Relaxed structures from a DFT study of these cases:
- a 2-atom Re cluster on bare GaN(10-10)
- a single Re adatom on bare GaN(10-10)
- a 3-atom Re cluster on bare GaN(10-10)
- a 4-atom Re cluster on bare GaN(10-10)
- a 5-atom Re cluster on bare GaN(10-10)
- a 6-atom Re cluster on bare GaN(10-10)

They can include metastable forms and reference structures, such as a clean host or a free molecule. Learned potentials proposed many of the starting structures, and made any amorphous part.

A slab (Ga48N48Re, net moment 1 μB), relaxed in r2SCAN+rVV10 with the first 48 atoms held:
97
Lattice="10.8451 0 0 -4.9375 9.0948 0 0 0 27.6" pbc="T T F"
N 8.517 0.959 2
N 0.464 2.475 2
N 3.256 3.991 2
N 6.048 5.507 2
N -2.005 7.022 2
N 0.787 8.538 2
Ga 1.319 0.9 2.248
Ga 4.111 2.416 2.248
Ga 6.903 3.932 2.248
Ga -1.15 5.448 2.248
Ga 1.642 6.964 2.248
Ga 4.434 8.479 2.248
Ga 6.825 0.746 2.797
Ga -1.228 2.262 2.797
Ga 1.564 3.778 2.797
Ga 4.356 5.293 2.797
Ga -3.697 6.809 2.797
Ga -0.904 8.325 2.797
N 3.105 0.939 2.882
N 5.898 2.455 2.882
N -2.156 3.97 2.882
N 0.637 5.486 2.882
N 3.429 7.002 2.882
N -4.624 8.518 2.882
N 7.118 0.207 4.729
N -0.935 1.723 4.729
N 1.857 3.238 4.729
N 4.649 4.754 4.729
N -3.404 6.27 4.729
N -0.612 7.786 4.729
Ga -0.011 0.02 4.779
Ga 2.781 1.536 4.779
Ga 5.573 3.052 4.779
Ga -2.48 4.567 4.779
Ga 0.312 6.083 4.779
Ga 3.105 7.599 4.779
N 1.699 0.199 5.649
Ga 8.215 1.514 5.622
N 4.491 1.715 5.649
Ga 0.162 3.03 5.622
N 7.284 3.231 5.649
Ga 2.955 4.546 5.622
N -0.77 4.747 5.649
Ga 5.747 6.062 5.622
N 2.023 6.263 5.649
Ga -2.306 7.578 5.622
N 4.815 7.778 5.649
Ga 0.486 9.093 5.622
Ga 1.379 0.745 7.481
N 8.496 0.952 7.503
Ga 4.208 2.281 7.481
N 0.452 2.457 7.471
Ga 6.969 3.783 7.528
N 3.277 3.99 7.471
Ga -1.098 5.315 7.496
N 6.065 5.52 7.503
Ga 1.725 6.847 7.496
N -2.014 7.029 7.464
Ga 4.523 8.343 7.529
N 0.786 8.55 7.464
Ga 1.528 3.844 8.264
N 0.625 5.507 8.316
Ga 6.778 0.742 8.422
N 3.099 0.95 8.358
Ga 9.586 2.288 8.364
N 8.667 3.996 8.412
Ga 4.351 5.333 8.363
Ga -3.667 6.847 8.422
N 3.419 7.035 8.412
Ga -0.897 8.312 8.391
N 5.856 2.462 8.458
N -4.608 8.557 8.458
Ga 2.701 1.681 10.05
N 1.804 3.335 10.135
N -0.531 7.637 10.11
Ga 0.371 5.975 10.231
N 7.062 0.165 10.317
N 9.904 1.684 10.261
Ga 8.365 4.529 10.346
N 4.685 4.738 10.261
N -3.338 6.294 10.316
Ga 3.138 7.578 10.346
Ga 5.577 3.008 10.372
Ga -4.914 9.089 10.372
Ga 8.109 1.62 10.913
Ga 0.07 3.154 10.91
Ga 2.901 4.691 10.909
Ga 5.716 6.208 10.913
N -0.773 4.747 11.123
N 2.024 6.265 11.122
N 7.267 3.21 11.154
N 4.841 7.78 11.154
N 1.619 0.598 11.34
N 4.201 1.999 11.339
Ga -2.046 7.417 11.331
Ga 0.48 8.788 11.331
Re 3.272 0.633 12.235

A slab (Ga48N48Re, net moment 1 μB), relaxed in r2SCAN+rVV10 with the first 48 atoms held:
97
Lattice="10.8451 0 0 -4.9375 9.0948 0 0 0 27.6" pbc="T T F"
N 8.517 0.959 2
N 0.464 2.475 2
N 3.256 3.991 2
N 6.048 5.507 2
N -2.005 7.022 2
N 0.787 8.538 2
Ga 1.319 0.9 2.248
Ga 4.111 2.416 2.248
Ga 6.903 3.932 2.248
Ga -1.15 5.448 2.248
Ga 1.642 6.964 2.248
Ga 4.434 8.479 2.248
Ga 6.825 0.746 2.797
Ga -1.228 2.262 2.797
Ga 1.564 3.778 2.797
Ga 4.356 5.293 2.797
Ga -3.697 6.809 2.797
Ga -0.904 8.325 2.797
N 3.105 0.939 2.882
N 5.898 2.455 2.882
N -2.156 3.97 2.882
N 0.637 5.486 2.882
N 3.429 7.002 2.882
N -4.624 8.518 2.882
N 7.118 0.207 4.729
N -0.935 1.723 4.729
N 1.857 3.238 4.729
N 4.649 4.754 4.729
N -3.404 6.27 4.729
N -0.612 7.786 4.729
Ga -0.011 0.02 4.779
Ga 2.781 1.536 4.779
Ga 5.573 3.052 4.779
Ga -2.48 4.567 4.779
Ga 0.312 6.083 4.779
Ga 3.105 7.599 4.779
N 1.699 0.199 5.649
Ga 8.215 1.514 5.622
N 4.491 1.715 5.649
Ga 0.162 3.03 5.622
N 7.284 3.231 5.649
Ga 2.955 4.546 5.622
N -0.77 4.747 5.649
Ga 5.747 6.062 5.622
N 2.023 6.263 5.649
Ga -2.306 7.578 5.622
N 4.815 7.778 5.649
Ga 0.486 9.093 5.622
Ga 1.378 0.767 7.51
N 8.516 0.957 7.501
Ga 4.208 2.289 7.509
N 0.464 2.486 7.489
Ga 6.987 3.783 7.539
N 3.276 3.996 7.472
Ga -1.119 5.302 7.452
N 6.045 5.5 7.499
Ga 1.74 6.843 7.462
N -2.013 7.033 7.472
Ga 4.498 8.322 7.537
N 0.788 8.541 7.475
N 0.629 5.471 8.234
Ga -0.954 8.441 8.309
Ga 6.802 0.754 8.409
N 3.067 1.023 8.389
Ga -1.236 2.296 8.371
N 5.898 2.471 8.424
Ga 1.602 3.784 8.377
Ga 4.338 5.29 8.412
Ga 7.131 6.837 8.36
N 3.386 6.99 8.444
N 6.199 8.54 8.418
N -2.143 4.018 8.458
Ga 0.199 6.184 9.898
N -0.692 7.844 10.127
N 7.14 0.141 10.27
N -0.889 1.745 10.285
N 1.955 3.277 10.264
N 4.709 4.681 10.288
N -3.363 6.243 10.281
Ga 5.882 9.082 10.35
Ga 2.862 1.51 10.361
Ga 5.633 2.948 10.383
Ga -2.409 4.557 10.404
Ga 3.027 7.459 10.39
Ga 8.158 1.608 10.906
Ga 0.192 3.171 10.928
Ga 5.689 6.178 10.9
Ga -2.417 7.774 10.865
N 1.668 0.248 11.138
N 4.773 7.73 11.107
N 4.558 1.618 11.168
N 7.355 3.217 11.158
N -0.586 4.865 11.206
Ga 0.478 9.046 11.19
Ga 3.087 4.583 11.306
Re 1.181 5.975 12.014
N 1.104 7.59 12.598

A slab (Ga48N48Re, net moment 1 μB), relaxed in PBEsol with the first 48 atoms held:
97
Lattice="10.8451 0 0 -4.9375 9.0948 0 0 0 27.6" pbc="T T F"
N 8.517 0.959 2
N 0.464 2.475 2
N 3.256 3.991 2
N 6.048 5.507 2
N -2.005 7.022 2
N 0.787 8.538 2
Ga 1.319 0.9 2.248
Ga 4.111 2.416 2.248
Ga 6.903 3.932 2.248
Ga -1.15 5.448 2.248
Ga 1.642 6.964 2.248
Ga 4.434 8.479 2.248
Ga 6.825 0.746 2.797
Ga -1.228 2.262 2.797
Ga 1.564 3.778 2.797
Ga 4.356 5.293 2.797
Ga -3.697 6.809 2.797
Ga -0.904 8.325 2.797
N 3.105 0.939 2.882
N 5.898 2.455 2.882
N -2.156 3.97 2.882
N 0.637 5.486 2.882
N 3.429 7.002 2.882
N -4.624 8.518 2.882
N 7.118 0.207 4.729
N -0.935 1.723 4.729
N 1.857 3.238 4.729
N 4.649 4.754 4.729
N -3.404 6.27 4.729
N -0.612 7.786 4.729
Ga -0.011 0.02 4.779
Ga 2.781 1.536 4.779
Ga 5.573 3.052 4.779
Ga -2.48 4.567 4.779
Ga 0.312 6.083 4.779
Ga 3.105 7.599 4.779
N 1.699 0.199 5.649
Ga 8.215 1.514 5.622
N 4.491 1.715 5.649
Ga 0.162 3.03 5.622
N 7.284 3.231 5.649
Ga 2.955 4.546 5.622
N -0.77 4.747 5.649
Ga 5.747 6.062 5.622
N 2.023 6.263 5.649
Ga -2.306 7.578 5.622
N 4.815 7.778 5.649
Ga 0.486 9.093 5.622
Ga 1.379 0.743 7.485
N 8.497 0.952 7.507
Ga 4.21 2.28 7.485
N 0.452 2.454 7.474
Ga 6.969 3.782 7.534
N 3.28 3.989 7.474
Ga -1.097 5.313 7.5
N 6.065 5.519 7.507
Ga 1.726 6.846 7.5
N -2.014 7.028 7.467
Ga 4.524 8.342 7.534
N 0.788 8.549 7.467
Ga 1.53 3.84 8.268
N 0.627 5.504 8.322
Ga 6.781 0.739 8.432
N 3.102 0.944 8.364
Ga 9.587 2.287 8.373
N 8.667 3.997 8.422
Ga 4.351 5.332 8.373
Ga -3.666 6.842 8.432
N 3.419 7.035 8.422
Ga -0.894 8.306 8.398
N 5.857 2.46 8.469
N -4.607 8.555 8.469
Ga 2.705 1.676 10.057
N 1.807 3.331 10.141
N -0.524 7.625 10.116
Ga 0.377 5.965 10.241
N 7.06 0.162 10.33
N 9.903 1.68 10.27
N 4.689 4.737 10.27
N -3.335 6.294 10.33
Ga 5.58 3.009 10.384
Ga 8.369 4.527 10.36
Ga 3.137 7.575 10.36
Ga -4.915 9.086 10.384
Ga 8.107 1.623 10.919
Ga 0.073 3.148 10.925
Ga 2.905 4.685 10.925
Ga 5.715 6.212 10.919
N -0.769 4.745 11.147
N 2.024 6.262 11.147
N 7.267 3.214 11.18
N 4.838 7.783 11.181
Ga -2.043 7.424 11.342
Ga 0.472 8.789 11.342
N 1.599 0.62 11.383
N 4.194 2.029 11.383
Re 3.265 0.645 12.231

A slab (Ga48N48Re, net moment 1 μB), relaxed in rev-vdW-DF2 with the first 48 atoms held:
97
Lattice="10.8451 0 0 -4.9375 9.0948 0 0 0 27.6" pbc="T T F"
N 8.517 0.959 2
N 0.464 2.475 2
N 3.256 3.991 2
N 6.048 5.507 2
N -2.005 7.022 2
N 0.787 8.538 2
Ga 1.319 0.9 2.248
Ga 4.111 2.416 2.248
Ga 6.903 3.932 2.248
Ga -1.15 5.448 2.248
Ga 1.642 6.964 2.248
Ga 4.434 8.479 2.248
Ga 6.825 0.746 2.797
Ga -1.228 2.262 2.797
Ga 1.564 3.778 2.797
Ga 4.356 5.293 2.797
Ga -3.697 6.809 2.797
Ga -0.904 8.325 2.797
N 3.105 0.939 2.882
N 5.898 2.455 2.882
N -2.156 3.97 2.882
N 0.637 5.486 2.882
N 3.429 7.002 2.882
N -4.624 8.518 2.882
N 7.118 0.207 4.729
N -0.935 1.723 4.729
N 1.857 3.238 4.729
N 4.649 4.754 4.729
N -3.404 6.27 4.729
N -0.612 7.786 4.729
Ga -0.011 0.02 4.779
Ga 2.781 1.536 4.779
Ga 5.573 3.052 4.779
Ga -2.48 4.567 4.779
Ga 0.312 6.083 4.779
Ga 3.105 7.599 4.779
N 1.699 0.199 5.649
Ga 8.215 1.514 5.622
N 4.491 1.715 5.649
Ga 0.162 3.03 5.622
N 7.284 3.231 5.649
Ga 2.955 4.546 5.622
N -0.77 4.747 5.649
Ga 5.747 6.062 5.622
N 2.023 6.263 5.649
Ga -2.306 7.578 5.622
N 4.815 7.778 5.649
Ga 0.486 9.093 5.622
Ga 1.38 0.741 7.503
N 8.495 0.955 7.521
Ga 4.212 2.278 7.503
N 0.451 2.456 7.487
N 3.278 3.991 7.487
Ga -1.097 5.312 7.517
N 6.064 5.522 7.521
Ga 1.727 6.845 7.517
N -2.015 7.032 7.484
N 0.785 8.552 7.484
Ga 6.97 3.781 7.553
Ga 4.524 8.341 7.553
Ga 1.531 3.839 8.303
N 3.102 0.945 8.401
Ga 9.589 2.285 8.406
Ga 4.352 5.33 8.406
N 0.624 5.509 8.359
Ga -0.891 8.301 8.44
Ga 6.782 0.737 8.466
N 5.855 2.463 8.507
N 8.666 3.999 8.459
Ga -3.666 6.84 8.466
N 3.418 7.037 8.46
N -4.608 8.558 8.508
Ga 2.709 1.667 10.106
N 1.806 3.332 10.183
N -0.533 7.64 10.18
N 9.9 1.685 10.314
N 4.686 4.742 10.314
Ga 0.374 5.97 10.291
N 7.058 0.165 10.376
Ga 5.579 3.012 10.438
Ga 8.37 4.526 10.412
N -3.337 6.298 10.376
Ga 3.137 7.573 10.412
Ga -4.918 9.089 10.438
Ga 8.109 1.618 11.006
Ga 0.082 3.14 11.015
Ga 2.906 4.673 11.015
Ga 5.718 6.207 11.006
N -0.769 4.749 11.219
N 2.02 6.264 11.219
N 7.263 3.219 11.257
N 4.836 7.789 11.257
Ga -2.046 7.413 11.435
Ga 0.482 8.785 11.435
N 1.589 0.641 11.461
N 4.181 2.048 11.461
Re 3.255 0.664 12.325

A slab (Ga48N48Re2, net moment 2 μB), relaxed in r2SCAN+rVV10 with the first 48 atoms held:
98
Lattice="10.8451 0 0 -4.9375 9.0948 0 0 0 27.6" pbc="T T F"
N 8.517 0.959 2
N 0.464 2.475 2
N 3.256 3.991 2
N 6.048 5.507 2
N -2.005 7.022 2
N 0.787 8.538 2
Ga 1.319 0.9 2.248
Ga 4.111 2.416 2.248
Ga 6.903 3.932 2.248
Ga -1.15 5.448 2.248
Ga 1.642 6.964 2.248
Ga 4.434 8.479 2.248
Ga 6.825 0.746 2.797
Ga -1.228 2.262 2.797
Ga 1.564 3.778 2.797
Ga 4.356 5.293 2.797
Ga -3.697 6.809 2.797
Ga -0.904 8.325 2.797
N 3.105 0.939 2.882
N 5.898 2.455 2.882
N -2.156 3.97 2.882
N 0.637 5.486 2.882
N 3.429 7.002 2.882
N -4.624 8.518 2.882
N 7.118 0.207 4.729
N -0.935 1.723 4.729
N 1.857 3.238 4.729
N 4.649 4.754 4.729
N -3.404 6.27 4.729
N -0.612 7.786 4.729
Ga -0.011 0.02 4.779
Ga 2.781 1.536 4.779
Ga 5.573 3.052 4.779
Ga -2.48 4.567 4.779
Ga 0.312 6.083 4.779
Ga 3.105 7.599 4.779
N 1.699 0.199 5.649
Ga 8.215 1.514 5.622
N 4.491 1.715 5.649
Ga 0.162 3.03 5.622
N 7.284 3.231 5.649
Ga 2.955 4.546 5.622
N -0.77 4.747 5.649
Ga 5.747 6.062 5.622
N 2.023 6.263 5.649
Ga -2.306 7.578 5.622
N 4.815 7.778 5.649
Ga 0.486 9.093 5.622
Ga 1.396 0.757 7.514
N 8.515 0.961 7.463
Ga 4.183 2.266 7.508
N 0.45 2.468 7.492
Ga 6.989 3.79 7.508
N 3.25 3.985 7.481
Ga -1.072 5.304 7.514
N 6.056 5.509 7.481
Ga 1.707 6.834 7.488
N -1.992 7.03 7.493
Ga 4.508 8.354 7.488
N 0.786 8.54 7.463
Ga 4.359 5.29 8.344
Ga 6.788 0.815 8.353
N 3.084 0.965 8.411
Ga 9.57 2.278 8.397
N 5.867 2.51 8.383
Ga 1.55 3.788 8.357
N -2.166 4.002 8.411
N 0.647 5.513 8.422
Ga -3.697 6.827 8.358
N 3.43 6.998 8.377
Ga -0.892 8.373 8.397
N 6.192 8.523 8.421
N 7.108 0.226 10.116
Ga 3.075 7.652 10.16
Ga 0.044 0.044 10.293
N 9.908 1.693 10.261
Ga 5.637 2.933 10.347
N 1.883 3.207 10.269
N 4.671 4.713 10.256
Ga 0.263 6.051 10.294
N 7.453 6.232 10.27
N -0.585 7.773 10.262
Ga 2.855 1.473 10.361
Ga 8.376 4.469 10.361
Ga 0.08 3.145 10.886
Ga 2.922 4.618 10.93
Ga 5.704 6.129 10.929
Ga -2.356 7.71 10.886
N 4.525 1.664 11.142
N 7.306 3.174 11.142
N 1.699 0.181 11.153
N -0.756 4.738 11.151
N 2.046 6.266 11.203
N 4.798 7.761 11.203
Ga 5.476 0.051 11.26
Ga 8.145 1.499 11.257
Re 1.922 7.53 12.764
Re 3.806 8.552 12.764

A slab (Ga48N48Re2, net moment 2 μB), relaxed in r2SCAN+rVV10 with the first 48 atoms held:
98
Lattice="10.8451 0 0 -4.9375 9.0948 0 0 0 27.6" pbc="T T F"
N 8.517 0.959 2
N 0.464 2.475 2
N 3.256 3.991 2
N 6.048 5.507 2
N -2.005 7.022 2
N 0.787 8.538 2
Ga 1.319 0.9 2.248
Ga 4.111 2.416 2.248
Ga 6.903 3.932 2.248
Ga -1.15 5.448 2.248
Ga 1.642 6.964 2.248
Ga 4.434 8.479 2.248
Ga 6.825 0.746 2.797
Ga -1.228 2.262 2.797
Ga 1.564 3.778 2.797
Ga 4.356 5.293 2.797
Ga -3.697 6.809 2.797
Ga -0.904 8.325 2.797
N 3.105 0.939 2.882
N 5.898 2.455 2.882
N -2.156 3.97 2.882
N 0.637 5.486 2.882
N 3.429 7.002 2.882
N -4.624 8.518 2.882
N 7.118 0.207 4.729
N -0.935 1.723 4.729
N 1.857 3.238 4.729
N 4.649 4.754 4.729
N -3.404 6.27 4.729
N -0.612 7.786 4.729
Ga -0.011 0.02 4.779
Ga 2.781 1.536 4.779
Ga 5.573 3.052 4.779
Ga -2.48 4.567 4.779
Ga 0.312 6.083 4.779
Ga 3.105 7.599 4.779
N 1.699 0.199 5.649
Ga 8.215 1.514 5.622
N 4.491 1.715 5.649
Ga 0.162 3.03 5.622
N 7.284 3.231 5.649
Ga 2.955 4.546 5.622
N -0.77 4.747 5.649
Ga 5.747 6.062 5.622
N 2.023 6.263 5.649
Ga -2.306 7.578 5.622
N 4.815 7.778 5.649
Ga 0.486 9.093 5.622
Ga 1.398 0.778 7.497
N 8.518 0.968 7.474
Ga 4.198 2.276 7.515
N 0.447 2.478 7.482
Ga 6.977 3.785 7.498
N 3.241 3.98 7.486
Ga -1.07 5.301 7.5
N 6.046 5.497 7.474
Ga 1.709 6.823 7.505
N -1.99 7.02 7.473
Ga 4.499 8.347 7.495
N 0.801 8.553 7.49
Ga 4.328 5.322 8.341
Ga -3.72 6.859 8.312
Ga -0.91 8.363 8.35
N -4.635 8.543 8.347
Ga 6.853 0.779 8.408
N 3.097 0.968 8.402
Ga 9.602 2.261 8.42
N 5.904 2.489 8.442
Ga 1.527 3.782 8.389
N 8.671 3.985 8.411
N 0.612 5.503 8.421
N 3.409 7.022 8.381
N 9.945 1.633 10.214
Ga -2.505 4.622 10.214
N 4.618 4.744 10.223
N -3.406 6.329 10.183
N -0.578 7.771 10.25
N 7.178 0.167 10.261
Ga 2.821 1.508 10.333
Ga 5.543 3.038 10.323
N 1.839 3.195 10.271
Ga 0.349 6.063 10.315
Ga 3.116 7.518 10.301
Ga -4.887 9.038 10.255
Ga 5.403 0.139 10.89
Ga 2.85 4.663 10.894
Ga 5.686 6.164 10.94
Ga -2.363 7.744 10.879
N 1.704 0.215 11.126
N 4.518 1.705 11.147
N 4.814 7.778 11.099
Ga 0.171 2.874 11.207
N -0.857 4.839 11.178
N 2.011 6.247 11.158
N 7.077 3.674 11.294
Ga 8.47 1.143 11.383
Re 7.834 2.972 12.846
Re -1.091 4.068 12.955

A slab (Ga48N48Re2), relaxed in r2SCAN+rVV10 with the first 48 atoms held:
98
Lattice="10.8451 0 0 -4.9375 9.0948 0 0 0 27.6" pbc="T T F"
N 8.517 0.959 2
N 0.464 2.475 2
N 3.256 3.991 2
N 6.048 5.507 2
N -2.005 7.022 2
N 0.787 8.538 2
Ga 1.319 0.9 2.248
Ga 4.111 2.416 2.248
Ga 6.903 3.932 2.248
Ga -1.15 5.448 2.248
Ga 1.642 6.964 2.248
Ga 4.434 8.479 2.248
Ga 6.825 0.746 2.797
Ga -1.228 2.262 2.797
Ga 1.564 3.778 2.797
Ga 4.356 5.293 2.797
Ga -3.697 6.809 2.797
Ga -0.904 8.325 2.797
N 3.105 0.939 2.882
N 5.898 2.455 2.882
N -2.156 3.97 2.882
N 0.637 5.486 2.882
N 3.429 7.002 2.882
N -4.624 8.518 2.882
N 7.118 0.207 4.729
N -0.935 1.723 4.729
N 1.857 3.238 4.729
N 4.649 4.754 4.729
N -3.404 6.27 4.729
N -0.612 7.786 4.729
Ga -0.011 0.02 4.779
Ga 2.781 1.536 4.779
Ga 5.573 3.052 4.779
Ga -2.48 4.567 4.779
Ga 0.312 6.083 4.779
Ga 3.105 7.599 4.779
N 1.699 0.199 5.649
Ga 8.215 1.514 5.622
N 4.491 1.715 5.649
Ga 0.162 3.03 5.622
N 7.284 3.231 5.649
Ga 2.955 4.546 5.622
N -0.77 4.747 5.649
Ga 5.747 6.062 5.622
N 2.023 6.263 5.649
Ga -2.306 7.578 5.622
N 4.815 7.778 5.649
Ga 0.486 9.093 5.622
Ga 1.396 0.757 7.513
N 8.515 0.961 7.463
Ga 4.183 2.266 7.509
N 0.45 2.468 7.492
Ga 6.99 3.789 7.509
N 3.25 3.985 7.48
Ga -1.072 5.305 7.513
N 6.056 5.508 7.48
Ga 1.707 6.834 7.486
N -1.991 7.031 7.492
Ga 4.508 8.355 7.486
N 0.787 8.54 7.463
Ga 4.359 5.289 8.345
Ga 6.788 0.814 8.355
N 3.082 0.965 8.412
Ga 9.568 2.278 8.396
N 5.867 2.51 8.382
Ga 1.55 3.787 8.356
N -2.165 4.004 8.412
N 0.648 5.512 8.421
Ga -3.697 6.826 8.356
N 3.432 6.997 8.375
Ga -0.892 8.375 8.396
N 6.192 8.522 8.421
N 7.108 0.226 10.117
Ga 3.074 7.655 10.153
Ga 0.046 0.047 10.289
N 9.909 1.693 10.258
Ga 5.639 2.93 10.346
N 1.883 3.207 10.267
N 4.672 4.711 10.256
Ga 0.259 6.05 10.289
N 7.453 6.231 10.267
N -0.587 7.771 10.258
Ga 2.859 1.473 10.361
Ga 8.376 4.468 10.361
Ga 0.079 3.146 10.883
Ga 2.925 4.612 10.933
Ga 5.707 6.122 10.933
Ga -2.358 7.71 10.883
N 4.525 1.668 11.149
N 7.305 3.177 11.149
N 1.699 0.183 11.152
N -0.756 4.738 11.152
N 2.049 6.266 11.198
N 4.798 7.758 11.198
Ga 5.474 0.05 11.264
Ga 8.145 1.5 11.264
Re 1.909 7.511 12.747
Re 3.83 8.553 12.747

A slab (Ga48N48Re2, net moment 2 μB), relaxed in r2SCAN+rVV10 with the first 48 atoms held:
98
Lattice="10.8451 0 0 -4.9375 9.0948 0 0 0 27.6" pbc="T T F"
N 8.517 0.959 2
N 0.464 2.475 2
N 3.256 3.991 2
N 6.048 5.507 2
N -2.005 7.022 2
N 0.787 8.538 2
Ga 1.319 0.9 2.248
Ga 4.111 2.416 2.248
Ga 6.903 3.932 2.248
Ga -1.15 5.448 2.248
Ga 1.642 6.964 2.248
Ga 4.434 8.479 2.248
Ga 6.825 0.746 2.797
Ga -1.228 2.262 2.797
Ga 1.564 3.778 2.797
Ga 4.356 5.293 2.797
Ga -3.697 6.809 2.797
Ga -0.904 8.325 2.797
N 3.105 0.939 2.882
N 5.898 2.455 2.882
N -2.156 3.97 2.882
N 0.637 5.486 2.882
N 3.429 7.002 2.882
N -4.624 8.518 2.882
N 7.118 0.207 4.729
N -0.935 1.723 4.729
N 1.857 3.238 4.729
N 4.649 4.754 4.729
N -3.404 6.27 4.729
N -0.612 7.786 4.729
Ga -0.011 0.02 4.779
Ga 2.781 1.536 4.779
Ga 5.573 3.052 4.779
Ga -2.48 4.567 4.779
Ga 0.312 6.083 4.779
Ga 3.105 7.599 4.779
N 1.699 0.199 5.649
Ga 8.215 1.514 5.622
N 4.491 1.715 5.649
Ga 0.162 3.03 5.622
N 7.284 3.231 5.649
Ga 2.955 4.546 5.622
N -0.77 4.747 5.649
Ga 5.747 6.062 5.622
N 2.023 6.263 5.649
Ga -2.306 7.578 5.622
N 4.815 7.778 5.649
Ga 0.486 9.093 5.622
Ga 1.398 0.761 7.509
N 8.512 0.96 7.474
Ga 4.183 2.271 7.493
N 0.451 2.471 7.488
Ga 6.985 3.792 7.494
N 3.252 3.985 7.478
Ga -1.078 5.303 7.513
N 6.056 5.506 7.478
Ga 1.71 6.826 7.503
N -1.992 7.03 7.489
Ga 4.513 8.347 7.503
N 0.791 8.543 7.476
Ga 1.537 3.808 8.347
Ga 4.333 5.338 8.326
Ga -3.705 6.848 8.347
Ga 6.821 0.759 8.394
N 3.104 0.968 8.416
Ga 9.58 2.268 8.388
N 5.886 2.473 8.376
N 8.662 3.987 8.425
N 0.616 5.51 8.403
N 3.415 7.028 8.374
Ga -0.889 8.359 8.388
N -4.632 8.546 8.399
N 7.14 0.174 10.211
Ga 5.579 3.045 10.205
N 1.866 3.208 10.246
N 4.655 4.747 10.211
N -3.379 6.251 10.247
Ga 2.778 1.491 10.308
N 9.907 1.684 10.256
Ga -2.442 4.549 10.321
Ga 0.322 6.045 10.335
Ga 3.124 7.562 10.291
N -0.574 7.778 10.269
Ga -4.917 9.086 10.328
Ga 0.075 3.146 10.886
Ga 2.875 4.688 10.872
Ga 5.674 6.207 10.876
Ga -2.357 7.719 10.89
N 1.713 0.196 11.146
N -0.77 4.732 11.148
N 2.023 6.265 11.111
N 4.814 7.781 11.106
Ga 8.241 1.394 11.225
N 4.47 1.805 11.153
N 7.214 3.295 11.154
Ga 0.567 9.046 11.203
Re 5.148 1.622 13.005
Re 7.096 2.636 13.002

A slab (Ga48N48Re2, net moment 2 μB), relaxed in r2SCAN+rVV10 with the first 48 atoms held:
98
Lattice="10.8451 0 0 -4.9375 9.0948 0 0 0 27.6" pbc="T T F"
N 8.517 0.959 2
N 0.464 2.475 2
N 3.256 3.991 2
N 6.048 5.507 2
N -2.005 7.022 2
N 0.787 8.538 2
Ga 1.319 0.9 2.248
Ga 4.111 2.416 2.248
Ga 6.903 3.932 2.248
Ga -1.15 5.448 2.248
Ga 1.642 6.964 2.248
Ga 4.434 8.479 2.248
Ga 6.825 0.746 2.797
Ga -1.228 2.262 2.797
Ga 1.564 3.778 2.797
Ga 4.356 5.293 2.797
Ga -3.697 6.809 2.797
Ga -0.904 8.325 2.797
N 3.105 0.939 2.882
N 5.898 2.455 2.882
N -2.156 3.97 2.882
N 0.637 5.486 2.882
N 3.429 7.002 2.882
N -4.624 8.518 2.882
N 7.118 0.207 4.729
N -0.935 1.723 4.729
N 1.857 3.238 4.729
N 4.649 4.754 4.729
N -3.404 6.27 4.729
N -0.612 7.786 4.729
Ga -0.011 0.02 4.779
Ga 2.781 1.536 4.779
Ga 5.573 3.052 4.779
Ga -2.48 4.567 4.779
Ga 0.312 6.083 4.779
Ga 3.105 7.599 4.779
N 1.699 0.199 5.649
Ga 8.215 1.514 5.622
N 4.491 1.715 5.649
Ga 0.162 3.03 5.622
N 7.284 3.231 5.649
Ga 2.955 4.546 5.622
N -0.77 4.747 5.649
Ga 5.747 6.062 5.622
N 2.023 6.263 5.649
Ga -2.306 7.578 5.622
N 4.815 7.778 5.649
Ga 0.486 9.093 5.622
Ga 1.414 0.771 7.482
N 8.507 0.951 7.479
Ga 4.182 2.267 7.526
N 0.476 2.479 7.479
Ga 6.967 3.791 7.505
N 3.268 3.999 7.501
Ga -1.066 5.318 7.505
N 6.039 5.502 7.465
Ga 1.729 6.823 7.526
N -1.996 7.027 7.465
Ga 4.491 8.329 7.482
N 0.774 8.532 7.501
Ga -1.257 2.315 8.307
Ga -3.701 6.817 8.349
N -4.633 8.534 8.317
Ga 6.798 0.772 8.363
N 3.072 0.954 8.443
N 5.876 2.479 8.418
Ga 1.557 3.815 8.362
N -2.169 3.996 8.365
Ga 4.37 5.332 8.402
N 0.628 5.518 8.418
N 3.434 7.038 8.443
Ga -0.944 8.335 8.403
Ga -0.026 0.048 10.095
N -3.376 6.218 10.13
N -0.94 1.732 10.192
N 7.137 0.168 10.271
N 1.88 3.201 10.27
Ga -2.462 4.535 10.285
N 4.685 4.758 10.306
N -0.634 7.758 10.307
Ga 2.781 1.471 10.372
Ga 5.574 3.018 10.355
Ga 0.34 6.065 10.355
Ga 3.159 7.564 10.372
Ga 5.343 0.123 10.91
Ga 8.132 1.664 10.87
Ga 0.084 3.182 10.87
Ga 2.894 4.681 10.91
N 1.585 0.172 11.144
N 7.284 3.238 11.117
N -0.775 4.75 11.117
N 4.9 7.859 11.144
N 4.476 1.698 11.154
Ga 5.827 6.066 11.161
N 2.046 6.266 11.154
Ga -2.353 7.513 11.16
Re -4.378 8.063 12.55
Re 6.613 7.793 14.685
